Computed values

compound  space group  system  method  remark  result
ordered Mg₀.₈Zn₀.₂Se  R3m  substitutional N on the Se site, site 3a at 0 0 0.75  r²SCAN+rVV10 with HSE06 band edges  further charges may be stable  (0/-) thermodynamic transition level above the valence band edge 0.75 eV; (0/-) thermodynamic transition level below the conduction band edge 2.30 eV
In(SeO3)(OH)  P-1  Cl on O's site, site 2i at 0.35 0.88 0.31  HSE06  further charges may be stable  (+/-) thermodynamic transition level above the valence band edge 3.29 eV; (+/-) thermodynamic transition level below the conduction band edge 1.87 eV